Computed values

We ran transition-state theory on r2SCAN+rVV10 on the etch step (*Si)2(*SiH)Si• + CH3F(g) → (*Si)2(*SiH)SiF + CH3(g) (the dangling bond taking F from CH3F) on Si(100)(2×1) with two H atoms per dimer (one on each Si) (cell area 1.18 nm²) (remark: this method missed its lab check on barriers; semilocal DFT tends to lower or remove radicals' barriers) and found that its log10 of the rate of crossing the barrier in s⁻¹ (from the gas at 1 Torr, per free site, 25 °C) is -5.8, its log10 of the rate of crossing the barrier in s⁻¹ (from the gas at 1 Torr, per free site, 250 °C) is -1.6, its log10 of the rate of crossing the barrier in s⁻¹ (from the gas at 1 Torr, per free site, 600 °C) is 0.8, its log10 of the rate constant of crossing the barrier in s⁻¹ (from the adsorbed state, 25 °C) is 0.2 and its log10 of the rate constant of crossing the barrier in s⁻¹ (from the adsorbed state, 250 °C) is 5.6. When the etch step (*Ge)2(*GeH)Ge(OH) + HBr(g) → (*Ge)2(*GeH)GeBr + H2O(g) (HBr replacing OH) on Ge(100)-(2×1), with one OH and one H on each dimer, and every OH on the same side of the row (at the Ge that starts bonded to O at 1.80, Ge at 2.44, Ge at 2.45 and Ge at 2.52 Å, whose 1.80 Å bond breaks, 1.28 nm² cell) is calculated with transition-state theory on RPBE//r2SCAN+rVV10 (remark: r2SCAN+rVV10 missed its lab check on barriers; a higher saddle may lie on the way; the saddle covers only a later part of the step), the log10 of the rate of crossing the barrier in s⁻¹ (from the gas at 1 Torr, per free site, 600 °C) is 2.7. We ran transition-state theory on HSE06-D3(BJ)//r2SCAN+rVV10 on the etch step (*O)3SiF + HCl(g) → (*O)2SiClF + *OH (HCl breaking the Si-O back bond) on hydroxylated α-quartz SiO2(10-10) with 7.6 vicinal silanols nm⁻² (cell area 1.31 nm²) (remark: r2SCAN+rVV10 missed its lab check on barriers) and found that its log10 of the rate of crossing the barrier in s⁻¹ (from the gas at 1 Torr, per free site, 25 °C) is -26.9, its log10 of the rate of crossing the barrier in s⁻¹ (from the gas at 1 Torr, per free site, 250 °C) is -14.5, its log10 of the rate of crossing the barrier in s⁻¹ (from the gas at 1 Torr, per free site, 600 °C) is -7.9, its log10 of the rate constant of crossing the barrier in s⁻¹ (from the adsorbed state, 25 °C) is -24.8, its log10 of the rate constant of crossing the barrier in s⁻¹ (from the adsorbed state, 250 °C) is -9.1 and its log10 of the rate constant of crossing the barrier in s⁻¹ (from the adsorbed state, 600 °C) is -0.8. We ran transition-state theory on HSE06-D3(BJ)//r2SCAN+rVV10 with a ωB97M-V cluster correction on the etch step (*N)2(*NH)Sn(NH2) + HF(g) → (*N)2(*NH)SnF + NH3(g) (HF replacing NH2; Sn in place of the reacting Si atom) on NH2/NH-terminated β-Si3N4(0001) (6.0 NH2/nm², 6.0 NH/nm²) (cell area 1.50 nm²) (remark: r2SCAN+rVV10 missed its lab check on barriers) and found that its log10 of the rate of crossing the barrier in s⁻¹ (from the gas at 1 Torr, per free site, 600 °C) is 4.8, its log10 of the rate constant of crossing the barrier in s⁻¹ (from the adsorbed state, 25 °C) is 7.4, its log10 of the rate constant of crossing the barrier in s⁻¹ (from the adsorbed state, 250 °C) is 9.6 and its log10 of the rate constant of crossing the barrier in s⁻¹ (from the adsorbed state, 600 °C) is 10.8.